DFT results

K4NiO4 (C2/m), spins ferromagnetic / rev-vdW-DF2 / calculated bandgap: 0.00 eV
CaCoGe (P4/nmm), at 9 GPa / DFT-HSE06 / calculated bandgap: 0.00 eV
CsPF4 (C2) / SCAN / calculated bandgap: 4.89 eV
hexagonal NbS (P6̄m2) / DFT-PBEsol / calculated bandgap: 0.00 eV